DFT results

With DFT-r2SCAN, we obtain for HfCoIrSi2 (space group Cmme) an average DOS within approximately ±0.2 eV of the Fermi level of 0.339 states/eV per atom, an electron spin polarization in an energy window around E<sub>F</sub> of -0.55 % and a largest single-site spin moment (m<sub>max</sub>) of 0.464 Bohr magnetons.
Calculations on the (100) surface of orthorhombic WMnCo<sub>2</sub>P<sub>2</sub> (space group Pmn2<sub>1</sub>) (7.1 Å thick film) with DFT-r2SCAN yield an average DOS within approximately ±0.2 eV of the Fermi level of 0.691 states/eV per atom, an electron spin polarization in an energy window around E<sub>F</sub> of -13.16 % and a largest single-site spin moment (m<sub>max</sub>) of 3.408 Bohr magnetons.